scalar-relativistic LDA gives an isolated pair of neutral Na and Ir atoms (lowest electronic state found, relative to the separate atoms) (remark: not checked against measurements; lacks spin-orbit coupling, which matters here) an interaction energy at a separation of 1.5 Å of 8.244 eV, an interaction energy at a separation of 1.6 Å of 5.147 eV, an interaction energy at a separation of 1.8 Å of 0.975 eV, an interaction energy at a separation of 2 Å of -1.010 eV and an interaction energy at a separation of 2.2 Å of -2.033 eV. scalar-relativistic PBE0 gives an isolated neutral Mn–Sr atom pair (lowest electronic state found, relative to the separate atoms) (remark: not checked against measurements) an interaction energy at a separation of 0.6 Å of 887.5 eV, an interaction energy at a separation of 0.7 Å of 523.6 eV, an interaction energy at a separation of 0.8 Å of 306.4 eV, an interaction energy at a separation of 0.9 Å of 182.3 eV, an interaction energy at a separation of 1 Å of 113.2 eV and an interaction energy at a separation of 1.1 Å of 71.16 eV. scalar-relativistic Hartree-Fock gives an isolated neutral B–V atom pair (lowest electronic state found, relative to the separate atoms) (remark: not checked against measurements) an interaction energy at a separation of 0.35 Å of 738.1 eV, an interaction energy at a separation of 0.4 Å of 530.0 eV, an interaction energy at a separation of 0.45 Å of 393.9 eV, an interaction energy at a separation of 0.5 Å of 299.2 eV, an interaction energy at a separation of 0.6 Å of 174.1 eV and an interaction energy at a separation of 0.7 Å of 99.65 eV. scalar-relativistic Hartree-Fock predicts that an isolated neutral Rb–W atom pair (lowest electronic state found, relative to the separate atoms) (remark: not checked against measurements; lacks spin-orbit coupling, which matters here) has an interaction energy at a separation of 1.8 Å of 11.85 eV, an interaction energy at a separation of 2 Å of 6.430 eV, an interaction energy at a separation of 2.2 Å of 3.720 eV, an interaction energy at a separation of 2.4 Å of 2.227 eV, an interaction energy at a separation of 2.6 Å of 1.329 eV and an interaction energy at a separation of 2.8 Å of 0.761 eV. scalar-relativistic ωB97M-V predicts that an isolated neutral Mo–Lu atom pair (lowest electronic state found, relative to the separate atoms) (remark: not checked against measurements) has an interaction energy at a separation of 0.8 Å of 585.3 eV, an interaction energy at a separation of 0.9 Å of 348.2 eV, an interaction energy at a separation of 1 Å of 209.0 eV, an interaction energy at a separation of 1.1 Å of 127.3 eV, an interaction energy at a separation of 1.2 Å of 78.48 eV and an interaction energy at a separation of 1.3 Å of 48.58 eV. scalar-relativistic ωB97M-V gives an isolated neutral Sr–Cd atom pair (lowest electronic state found, relative to the separate atoms) (remark: not checked against measurements) an interaction energy at a separation of 0.7 Å of 919.9 eV, an interaction energy at a separation of 0.8 Å of 557.3 eV, an interaction energy at a separation of 0.9 Å of 340.0 eV, an interaction energy at a separation of 1 Å of 213.9 eV, an interaction energy at a separation of 1.1 Å of 139.2 eV and an interaction energy at a separation of 1.2 Å of 93.12 eV. scalar-relativistic LDA predicts that an isolated neutral Ta–Tl atom pair (lowest electronic state found, relative to the separate atoms) (remark: not checked against measurements) has an interaction energy at a separation of 0.45 Å of 7772.2 eV, an interaction energy at a separation of 0.5 Å of 5432.2 eV, an interaction energy at a separation of 0.6 Å of 2777.8 eV, an interaction energy at a separation of 0.7 Å of 1536.2 eV, an interaction energy at a separation of 0.8 Å of 888.2 eV and an interaction energy at a separation of 0.9 Å of 531.7 eV. scalar-relativistic Hartree-Fock predicts that an isolated neutral Ca–Mo atom pair (lowest electronic state found, relative to the separate atoms) (remark: not checked against measurements) has an interaction energy at a separation of 0.6 Å of 864.0 eV, an interaction energy at a separation of 0.7 Å of 525.3 eV, an interaction energy at a separation of 0.8 Å of 319.9 eV, an interaction energy at a separation of 0.9 Å of 197.5 eV, an interaction energy at a separation of 1 Å of 128.1 eV and an interaction energy at a separation of 1.1 Å of 85.27 eV. scalar-relativistic MP2 gives an isolated neutral Co–As atom pair (lowest electronic state found, relative to the separate atoms) (remark: not checked against measurements; far from CCSD(T), as second order isn't enough) an interaction energy at a separation of 1.3 Å of 17.96 eV, an interaction energy at a separation of 1.4 Å of 8.858 eV, an interaction energy at a separation of 1.5 Å of 3.198 eV, an interaction energy at a separation of 1.6 Å of -0.236 eV and an interaction energy at a separation of 1.8 Å of -3.271 eV. scalar-relativistic ωB97M-V predicts that an isolated neutral Ni–Lu atom pair (lowest electronic state found, relative to the separate atoms) (remark: not checked against measurements) has an interaction energy at a separation of 1.3 Å of 26.60 eV, an interaction energy at a separation of 1.4 Å of 15.03 eV, an interaction energy at a separation of 1.5 Å of 8.057 eV, an interaction energy at a separation of 1.6 Å of 3.883 eV, an interaction energy at a separation of 1.8 Å of -0.080 eV and an interaction energy at a separation of 2 Å of -1.401 eV. scalar-relativistic LDA gives an isolated neutral S–Ti atom pair (lowest electronic state found, relative to the separate atoms) (remark: not checked against measurements) an interaction energy at a separation of 1.6 Å of -1.736 eV and an interaction energy at a separation of 1.8 Å of -5.387 eV. scalar-relativistic MP2 gives an isolated neutral Mn–Cs atom pair (lowest electronic state found, relative to the separate atoms) (remark: not checked against measurements) an interaction energy at a separation of 0.9 Å of 259.5 eV, an interaction energy at a separation of 1 Å of 162.4 eV, an interaction energy at a separation of 1.1 Å of 105.2 eV, an interaction energy at a separation of 1.2 Å of 70.67 eV, an interaction energy at a separation of 1.3 Å of 46.57 eV and an interaction energy at a separation of 1.4 Å of 30.45 eV. scalar-relativistic PBE0 gives an isolated neutral Ni–Ru atom pair (lowest electronic state found, relative to the separate atoms) (remark: not checked against measurements) an interaction energy at a separation of 1.3 Å of 23.45 eV, an interaction energy at a separation of 1.4 Å of 13.50 eV, an interaction energy at a separation of 1.5 Å of 7.508 eV, an interaction energy at a separation of 1.6 Å of 3.761 eV, an interaction energy at a separation of 1.8 Å of -0.322 eV and an interaction energy at a separation of 2 Å of -1.553 eV. scalar-relativistic PBE0 gives an isolated neutral Cd–I atom pair (lowest electronic state found, relative to the separate atoms) (remark: not checked against measurements) an interaction energy at a separation of 1.4 Å of 51.49 eV, an interaction energy at a separation of 1.5 Å of 34.07 eV, an interaction energy at a separation of 1.6 Å of 22.47 eV, an interaction energy at a separation of 1.8 Å of 9.262 eV, an interaction energy at a separation of 2 Å of 3.070 eV and an interaction energy at a separation of 2.2 Å of 0.229 eV. scalar-relativistic LDA gives an isolated neutral Cr–Nb atom pair (lowest electronic state found, relative to the separate atoms) (remark: not checked against measurements) an interaction energy at a separation of 0.25 Å of 10084.8 eV, an interaction energy at a separation of 0.3 Å of 6691.2 eV, an interaction energy at a separation of 0.35 Å of 4450.4 eV, an interaction energy at a separation of 0.4 Å of 3085.9 eV, an interaction energy at a separation of 0.45 Å of 2214.0 eV and an interaction energy at a separation of 0.5 Å of 1620.8 eV. scalar-relativistic ωB97M-V predicts that an isolated neutral Nb–Mo atom pair (lowest electronic state found, relative to the separate atoms) (remark: not checked against measurements) has an interaction energy at a separation of 1.3 Å of 34.19 eV, an interaction energy at a separation of 1.4 Å of 17.67 eV, an interaction energy at a separation of 1.5 Å of 7.781 eV, an interaction energy at a separation of 1.6 Å of 2.143 eV, an interaction energy at a separation of 1.8 Å of -1.918 eV and an interaction energy at a separation of 2 Å of -2.658 eV.